Task: estimate the PBEsol, Reuss's bound at 300 K result for CaMgTl2 in Fm-3m.
Answer: PBEsol-calculated K_Reuss at room temperature 36 GPa